Computed values

Task: estimate the r2SCAN+rVV10 result for H1 Rb2 (R-3m).
Answer: minimum ħω_p over polarizations 0.74 eV, fraction of incident solar radiation absorbed by a flat surface 64 %, LSPR quality factor −ε′/ε″ (λ = 1064 nm) 0.00, reflectance R at λ = 1064 nm 65 %, luminous transmittance in daylight (10 nm film) 87 % and polarization-dependent reflectance difference (1064 nm) 48 points

Task: estimate the DFT (r2SCAN) result for Al1 O6 Sb1 Sr2 (I4/m).
Answer: electronic part of the relative permittivity at the r²SCAN level 3.64

Q: What does hybrid DFT (HSE06) give for dolomite-type BaTi(BO3)2?
A: The high-frequency relative permittivity is 3.51, the lowest zone-centre optical mode frequency is 91 1/cm and the wavenumber of the highest vibrational mode at the Brillouin zone center with TO–LO splitting is 1425 1/cm.

Task: estimate the DFT (r2SCAN) result for C3 Co1 N3 Sr3 (P63/m) (temperature: 300).
Answer: lattice thermal conductivity along the most conductive direction at room temperature (BTE, r2SCAN) 3.33 W/(m·K), lowest directional κL at room temperature (r2SCAN) 1.77 W/(m·K), ratio of the largest to the smallest principal lattice thermal conductivity at room temperature calculated with r2SCAN 1.9, isotopically pure average lattice thermal conductivity at room temperature (r2SCAN, BTE) 2.30 W/(m·K), mean relative phonon linewidth at room temperature (r2SCAN) 3.4 % and ratio of coherence conductivity κc to total lattice thermal conductivity κL at room temperature (BTE with the r2SCAN functional) 12 %

Q: What does r2SCAN+rVV10 give for K1 N1 O2 (Cm)?
A: The ΔHf is -1.02 eV atom⁻¹.
In experiments on K1 N1 O2 (Cm), the formation enthalpy is -370.2 kJ/mol (monoclinic, 298 K).

Task: estimate the an optimally tuned hybrid (PBE-based, with a spin-orbit correction) result for B1 Rb1 S2 (R3m).
Answer: offset of the lowest direct gap above the band gap, calculated with the optimally tuned hybrid 0.07 eV

Q: What does hybrid DFT (HSE06) give for Al1 Cu1 Li2 Sb2 (P-4m2)?
A: The high-frequency relative permittivity is 13.66, the lowest zone-centre optical mode frequency is 84 1/cm and the wavenumber of the highest vibrational mode at the Brillouin zone center with TO–LO splitting is 345 1/cm.

Q: What does DFT (r2SCAN) give for beta-SrCN2 (R-3m)?
A: The mh* along the heaviest direction is 1.917 m_0 and the splitting between the top two valence bands at the VBM is 0.00 eV.

Q: What does DFT (r2SCAN) give for C54 TiGe2 (Fddd)?
A: The ΔHf is -0.40 eV atom⁻¹.

Task: estimate the DFT (r2SCAN) result for Hg1 P1 Pd5 (P4/mmm) (wavelength: 633, thickness: 10).
Answer: chroma in the L*a*b* color space 3, fraction of incident solar radiation absorbed by a flat surface 39 %, luminous transmittance T_lum at a film thickness of 10 nm 23 % and photon-energy span of the hyperbolic band 0.00 eV

Q: What does DFT (r2SCAN) give for Hf1 O6 Pb2 Sn1 (R3)?
A: The magnetic moment is 0.00 μB per atom.

Q: What does DFT (r2SCAN) give for Ba1 Cl1 I1 (Pnma)?
A: The electronic part of the relative permittivity at the r²SCAN level is 3.64.

Task: estimate the DFT (r2SCAN) result for Cs1 O12 Se1 Te1 V3 (P63).
Answer: calculated density 4.36 g/cc, E_compound − E_competing phases -1 meV atom⁻¹ and E_coh 4.98 eV atom⁻¹

Task: estimate the DFT (r2SCAN) result for hexagonal Li2O2 (P63/mmc) (temperature: 300).
Answer: lattice thermal conductivity along the most conductive direction at room temperature (BTE, r2SCAN) 7.29 W/(m·K), isotopically pure average lattice thermal conductivity at room temperature (r2SCAN, BTE) 6.82 W/(m·K), four-phonon contribution to the total scattering rate of heat-carrying phonons at room temperature (BTE, r2SCAN) 18 % and mean free path above which phonons carry half of the heat at room temperature (Boltzmann transport, r²SCAN) 6.5 nm

Q: What does DFT (r2SCAN) give for Pd2FeSn (Fm-3m) (remark: the magnetic order is undecided)?
A: The maximum magnetic moment on an individual atom is 3.30 μ_B, the volume magnetization μ0M is 0.63 T, the magnitude of the spin polarisation of the Fermi-level density of states is 40 % and the ferromagnetic stabilization energy relative to the lowest competing magnetic order is 4 meV per magnetic atom.

Task: estimate the r2SCAN+rVV10 result for Li2CrI6 (C2/m).
Answer: volume per atom 31.2 Å^3/atom

Q: What does DFT (r2SCAN) give for Al1 Pt4 Si1 Zn1 (P4/mmm)?
A: The magnetic moment is 0.00 μB per atom.

Q: What does r2SCAN+rVV10 give for NaLi2TlCl6 (C2/m)?
A: The calculated density is 3.34 g/cc, the E_compound − E_competing phases is 30 meV atom⁻¹ and the E_coh is 3.09 eV atom⁻¹.

Q: What does DFT (r2SCAN) give for chalcopyrite ZnSiAs2?
A: The volume per atom is 21.5 Å^3/atom.

Task: estimate the r2SCAN+rVV10, averaged at 300 K result for Cl1 Mn1 Sb1 Se2 (C2/m).
Answer: mean hole effective mass mh* 0.71 m_0

Q: What does hybrid DFT (HSE06) give for Cu2 Mg1 Se4 Si1 (I-4)?
A: The magnetic moment is 0.00 μB per atom.

Task: estimate the r2SCAN+rVV10 result for Ca1 Li4 Sn4 Te7 (P3m1).
Answer: theoretical Kane energy EP of the lowest direct interband transition 0.33 eV

Q: What does phonons alone in PBEsol, at 300 K give for Co2 Hf1 Si2 (I4/mmm)?
A: The electron mean free path at room temperature is 10.4 nm.

Q: What does a learned potential, at 300 K with vibrations, on a structure that the potential relaxed and DFT didn't give for RhZr3Te3 (P63/m)?
A: The volume at room temperature from a machine-learned potential including vibrational effects is 28.52 Å^3/atom.